First-principles data

Crystal; Case; Functional; Remark; Site-averaged O 1s binding energy shift ΔE_B without final-state effects for the 6 atoms with a first coordination shell of 2 In and 2 Zn, relative to the overall O average [eV]; Site-averaged O 1s binding energy shift ΔE_B without final-state effects for the 4 atoms with a first coordination shell of 3 In and 1 Ga, relative to the overall O average [eV]; Site-averaged O 1s binding energy shift ΔE_B without final-state effects for the 3 atoms with a first coordination shell of 3 In and 1 Zn, relative to the overall O average [eV]; Site-averaged O 1s binding energy shift ΔE_B without final-state effects for the 8 atoms with a first coordination shell of 1 In and 2 Ga, relative to the overall O average [eV]; Average initial-state O 1s binding energy shift of the 5 atoms coordinated by 1 In, 2 Ga and 1 Zn relative to the overall O average [eV]; Average initial-state O 1s binding energy shift of the 16 atoms coordinated by 1 In, 1 Ga and 1 Zn relative to the overall O average [eV]
amorphous InGaZnO₄ generated with a cooling rate of 3 K/ps; 96 O atoms, pristine, quenched model 3; r2SCAN; "not checked against measurements; a learned potential made the glass"; -0.17; 0.21; -0.17; 0.06; 0.22; -0.18